Simulation summary

- clean Co(0001), surface Co atom (bonded to 9 Co, and to S of the adsorbate; 0.1 Å above the adsorbate-free surface's top heavy atom; one of 2 alike) beside reacted MeSH (split into CH3S (on Co) and H (on Co)), coverage 1.19 per nm²: PBEsol ΔSCF on r2SCAN+rVV10 geometries (remark: its lab check passed, but had no case like this; its calibration, in a metal, may not carry over; other products may be lower; about the mean of a spin-split line) binding energy Eb of the cobalt 2p3/2 level with respect to the Fermi energy after calibration to one experimental line 778.21 eV
- clean Si-Co-Si trilayer-terminated CoSi2(111), surface Co atom (bonded to H and 7 Si; 0.5 Å below the adsorbate-free surface's top heavy atom) beside reacted SiH3(NEt2) (split into C4H12NSi (on Co and Si) and H (on Co and Si)), coverage 0.91 per nm²: RPBE ΔSCF on r2SCAN+rVV10 geometries (remark: its lab check passed, but had no case like this; its calibration, in a metal, may not carry over; other products may be lower) binding energy Eb of the cobalt 2p3/2 level with respect to the Fermi energy after calibration to one experimental line 778.51 eV